Simulation summary

Calculations on the reaction Rh(cod)(Cp)* → Rh(cyclo[CH2CH2CHCHCH2CHCHCH])(Cp)* + H* on Rh(111) precovered with 5.1 O per nm² (1.57 nm² cell, cod: 1,5-cyclooctadiene) with harmonic transition-state theory on RPBE//rev-vdW-DF2 (remark: may be too fast, as any rise to the separated fragments isn't counted; the reactant is unbound in this method, so this means little) yield a log10 of the forward rate constant in s⁻¹ at 200 °C of 10.0, a log10 of the forward rate constant in s⁻¹ at 300 °C of 10.6 and a log10 of the forward rate constant in s⁻¹ at 400 °C of 11.1.
Calculations on the reaction O-H* + HfCl4 → O-HfCl3* + HCl at a full inhibitor layer of 3-hexyne (bound by hexyne + H* → C6H11*; 2.7 per nm²), less one molecule per cell, on amorphous TiO2 with 4.1×10¹⁴ OH/cm² (supercell area of 1.46 nm²) with optB88-vdW//r2SCAN+rVV10 (remark: not checked against measurements; an unconfirmed saddle; one patch of a glass that a learned potential made) yield an energy of the transition state with respect to the separated reactants of -1.30 eV, a transition-state energy relative to the adsorbed state of 0.85 eV and a shift of the transition-state energy by the inhibitor, inhibited less uninhibited surface, each at its best site of 0.08 eV.
With rev-vdW-DF2, we obtain for the reaction CH3CHO* → CH2CHO* + H* on Ru(0001) (remark: this method missed its lab check) a forward activation barrier from the adsorbed reactant of 0.24 eV and a saddle-point energy with respect to the gaseous reactant of -0.98 eV.
Calculations on an O atom (neighbours Ga at 1.86 Å (which has 3 O), Zn at 1.90 Å (4 O), Zn at 1.94 Å (5 O); 2.87 Å from the defect) at an O vacancy (charge +1; the missing O was bonded to 2 Ga and 1 Zn; nearest metals Ga at 1.6 Å, Zn at 2.6 Å, Ga at 2.7 Å, Ga at 3.1 Å and Zn at 3.2 Å) in Ga-Zn-O in the amorphous phase (Ga:Zn at. ratio 1:1) with LAK on r2SCAN geometries (remark: not checked against measurements; a learned potential made the glass; this form is never the stable one in HSE06) yield an oxygen-17 isotropic hyperfine coupling (HFC) of -65.3 MHz, a smallest-magnitude principal value of the ¹⁷O hyperfine tensor of -53.6 MHz, an intermediate-magnitude principal component of the oxygen-17 hyperfine interaction of -54.0 MHz and a principal ¹⁷O hyperfine coupling constant of largest magnitude of -88.2 MHz.
Calculations on an In atom (bonded to 6 O at 2.12 to 2.55 Å) in In-Zn-O in the amorphous phase (In:Zn at. ratio 1:1) (quenched structure 4, no defects) with LAK on r2SCAN geometries (remark: such values missed their lab check, which had only other elements; a learned potential made the glass) yield a C_Q (e²qQ/h) of ¹¹⁵In of -162 MHz.
Calculations on the reaction Si-C + HF → Si-F + H-C of one molecule with one Si-C bond in a-SiBCN (8 at.% H, Si28B24N54C8H10 supercell) (mean from a sample of 3 typical bonds) with r2SCAN+rVV10 (remark: this method missed its lab check on reaction energies; the glass is a bond-switching model; this glass's gap and easiest reactions may be those of defects; many such bonds gave no path) yield an energy of the product minus that of the free molecule plus the empty glass of -0.19 eV.
Calculations on rhombohedral Na1 S2 Sn1 [R-3m, #166] (at the r2SCAN equilibrium geometry) with LAK + Boltzmann transport with a constant relaxation time (remark: the same calculation in r2SCAN missed its lab check on Hall coefficients for a constant mean free path; the lattice has imaginary phonons at 295 K in one or more functionals; a component's sign depends on the scattering that is assumed; so anisotropic that a polycrystal's value can lie far from the mean) yield an ordinary Hall effect (OHE) coefficient in a weak a-axis magnetic field at 295 K (negative for electrons) of -3.80 ×10⁻¹⁰ m³/C, a low-field ordinary Hall coeff. (295 K, B ∥ c, n-type negative) of -6.58 ×10⁻¹⁰ m³/C and a 295 K ordinary Hall coeff. (low field, avg. over directions, − for electrons, + for holes) of -4.72 ×10⁻¹⁰ m³/C.
With RPBE//rev-vdW-DF2, we obtain for H atom transfer from adsorbed AlH2(CH3) to the Al-terminated RuAl(100) surface, leaving AlH(CH3)* (remark: this method puts whole depositions too far uphill) a reaction energy with each species adsorbed separately of 0.75 eV.
Calculations on cleavage of the Si–O bond in Si(OSiH3)2(CH3)-OSiH3, a molecular model of low-k organosilicate glass, by aqueous HF + H3O⁺ (3 extra explicit H2O, [preassociated etchant] = 1 M, direct route, no adduct) with ωB97M-V/SMD//B3LYP-D4 (remark: this method missed its lab check) yield a reactant-complex free energy at 25 °C, referenced to the free reactants of 32.6 kJ mol⁻¹, a ΔG(25 °C) for separated reactants → TS (Si–O cleavage with Si–F formation and 3 H transfers) of 82.6 kJ mol⁻¹ and a Gibbs free energy change from the separated reactants to the product complex at 25 °C of 21.7 kJ mol⁻¹.
Calculations on PH3 adsorbed on methylated amorphous SiO2 with 2.8 Si-CH3/nm² and 1.4 OH/nm² (model of SiOCH) (supercell area of 1.45 nm²) with HSE06-D3(BJ)//r2SCAN+rVV10 (remark: not checked against measurements; one patch of a glass that a learned potential made; the slab may have a lower form) yield an energy of molecular adsorption, with negative values meaning bound of -0.51 eV.
Calculations on Al on Ga's site next to interstitial F in InGaZnO4 [P2/m] (Ga and Zn ordered in rows, charge 0, spin 1/2, about C1 symmetry, nucleus: In with 6 O at 2.14 to 2.25 Å, 4.94 Å from the atom with the most spin) with PBEsol on HSE06 geometries (remark: the sign means little, as η is near 1) yield an e²Qq/h of ¹¹⁵In of -161 MHz.
With RPBE//rev-vdW-DF2, we obtain for the (102) surface of NiSi [Pnma] (outer planes as cut: Si/Ni/Si/Si at depths of 0.0/0.1/0.3/0.4 Å, axes: 5.2 × 3.4 × 5.6 Å) (remark: not checked against measurements) an E_surf (at mid-range chemical potentials) of 1.6 J/m^2.